{"formula": "Ca3Al2Se6O18", "sg": "R-3c, No. 167", "xc": "r²SCAN+SOC", "r²SCAN energy gap with spin-orbit interaction [eV]": 4.32}
{"formula": "RhPtSbO6", "sg": "P-31c, No. 163", "xc": "DFT (r2SCAN)", "electric field gradient Vzz at O [×10²¹ V/m²]": -16.2, "quadrupole asymmetry parameter for oxygen": 0.25, "absolute value of the nuclear quadrupole coupling constant of oxygen [MHz]": 10.0, "highest nuclear quadrupole resonance frequency of oxygen [MHz]": 2.96}
{"formula": "Ir3Ni2Ac", "sg": "P6/mmm, No. 191", "xc": "DFT (r2SCAN)", "heat of formation [eV/atom]": -0.40}
{"formula": "Nb2Mg3O8", "sg": "C2/m, No. 12", "xc": "DFT (r2SCAN)", "average Bader charge of Mg [e]": 1.77, "average Bader charge of Nb [e]": 2.73, "average Bader charge of O [e]": -1.34}
{"formula": "PbCa5Se6", "sg": "C2/m, No. 12", "xc": "r²SCAN+rVV10", "cell volume per atom [A^3/atom]": 26.4}
{"formula": "AuPtNi2", "sg": "P4/mmm, No. 123", "xc": "DFT (r2SCAN)", "⟨ε2^inter⟩ (800–2500 nm)": 52}
{"formula": "V2Nb2C3", "sg": "C2/m, No. 12", "xc": "DFT (r2SCAN)", "ε2 at 3 eV excluding the intraband (Drude) term": 14, "ε2 at 5 eV excluding the intraband (Drude) term": 11}
{"formula": "Mg5Pt10Si16", "sg": "F-43m", "xc": "DFT (r2SCAN)", "heat of formation [eV/atom]": -0.62}
{"formula": "NiSe5", "sg": "Cmmm", "xc": "r²SCAN+rVV10", "cell volume per atom [A^3/atom]": 21.3}
{"formula": "Hf2FeCoIr2Ga2", "sg": "P-4m2", "xc": "DFT (r2SCAN)", "unsigned on-site spin magnetic moment (Fe, w/ SOC) [μ_B]": 1.74, "unsigned on-site spin magnetic moment (Co, w/ SOC) [μ_B]": 1.43}
{"formula": "Rb3DyTm2Te6", "sg": "C2/m", "xc": "r²SCAN+rVV10", "effective mass of electrons [m_0]": 0.47}
{"formula": "Ti2Zn5Ge", "sg": "Pbam", "xc": "DFT (r2SCAN)", "reflectance (λ = 450 nm) [%]": 45, "reflectance (λ = 550 nm) [%]": 51, "reflectance (λ = 633 nm) [%]": 49, "reflectance (λ = 650 nm) [%]": 49}
{"formula": "Al4Mn5V", "sg": "P4/mmm, No. 123", "xc": "DFT (r2SCAN)", "cell volume per atom [A^3/atom]": 14.0}
{"formula": "Ni3Mn2P", "sg": "R-3m, No. 166", "xc": "DFT (r2SCAN)", "absolute value of the nuclear quadrupole coupling constant of nickel [MHz]": 17.9, "highest nuclear quadrupole resonance frequency of nickel [MHz]": 10.3, "electric field gradient Vzz at P [×10²¹ V/m²]": -3.58, "quadrupole asymmetry parameter for phosphorus": 0.00}
{"formula": "Na3Mn2SbS6", "sg": "C2/m", "xc": "DFT (r2SCAN)", "distance between the nearest antimony and sulfur atoms [Å]": 2.52, "distance between the nearest manganese and sulfur atoms [Å]": 2.60, "distance between the nearest sodium and sulfur atoms [Å]": 2.84}
{"formula": "C10H16BrCuN4Se2", "sg": "C2/c, No. 15", "xc": "r²SCAN+rVV10", "hole effective mass along [010] [m_0]": 2.2}
{"formula": "MnFe2Ni", "sg": "I4/mmm", "xc": "DFT (r2SCAN)", "electronic density of states at the Fermi level N(EF) [per eV per atom]": 0.64}
{"formula": "CuNi2CoN", "sg": "P4/mmm, No. 123", "xc": "DFT (r2SCAN)", "spectral width of the indefinite-permittivity range [eV]": 0.00, "⟨ε2^inter⟩ (800–2500 nm)": 35}
{"formula": "CaCuSeF", "sg": "P4/nmm", "xc": "DFT (r2SCAN)", "mn* parallel to the (001) plane [m_0]": 0.28, "electron effective mass along [001] [m_0]": 0.43}
{"formula": "calcium lanthanum sulfide", "sg": "I-42d, No. 122", "lab value": "CaLa2S4 (Th3P4 type, I-43d): band gap = 2.7 eV (powder)", "xc": "hybrid DFT (HSE06)", "calculated band gap [eV]": 3.06}
{"formula": "BaAu2SiTe4", "sg": "I222", "xc": "r²SCAN+rVV10", "electron effective mass along [001] [m_0]": 0.29, "electron effective mass along a [m_0]": 0.38, "me*[010] [m_0]": 0.44}
{"formula": "LaAs2", "sg": "I41/amd", "xc": "DFT (r2SCAN)", "intraband plasma frequency [eV]": 4.69, "root-mean-square Fermi velocity [×10⁵ m/s]": 8.30, "ρ0λ product [×10⁻¹⁶ Ω m²]": 19.8, "smallest principal plasma frequency [eV]": 1.17, "maximum Drude plasma frequency [eV]": 5.68, "resistivity–mean free path product along the best axis [×10⁻¹⁶ Ω m²]": 13.6}
{"formula": "InAgPdZr", "sg": "F-43m, No. 216", "xc": "DFT (r2SCAN)", "distance between the nearest palladium and indium atoms [Å]": 2.88, "distance between the nearest zirconium and silver atoms [Å]": 2.88, "distance between the nearest zirconium and palladium atoms [Å]": 2.88}
{"formula": "Ga3Ti2", "sg": "Fdd2, No. 43", "xc": "DFT (r2SCAN)", "ε2 at 0.5 eV excluding the intraband (Drude) term": 48, "ε2 at 0.75 eV excluding the intraband (Drude) term": 34, "ε2 at 1 eV excluding the intraband (Drude) term": 29, "ε2 at 1.25 eV excluding the intraband (Drude) term": 29, "ε2 at 1.5 eV excluding the intraband (Drude) term": 27, "ε2 at 2 eV excluding the intraband (Drude) term": 19}